The (110) surface of CdPdO2 (Pmna) (3.5 Å film) was studied in GGA-PBE, where its nearest-neighbor distance averaged over all atoms equals 2.017 Å, its film thickness (nucleus to nucleus) equals 2.123 Å and its smallest interatomic separation equals 1.980 Å.
Within rev-vdW-DF2, a 2D sheet of orthorhombic S$_{4}$VW (Pmmn) (N = 2 layers) is found to have a cleaving energy of 0.43 J/m^2.
Within r²SCAN, the (11$\bar{2}$0) surface plane of rhombohedral NiSi$_{4}$Ti (R$\bar{3}$m) (slab thickness = 3.6 Å) is found to have a DOS within ~0.2 eV of E$_{F}$ of 0.419 states/eV per atom.
The (100) surface plane of orthorhombic CGe$_{2}$Si$_{3}$ (Imm2) (slab thickness = 5.4 Å) was studied in GGA-PBEsol, where its work function φ equals 4.98 eV.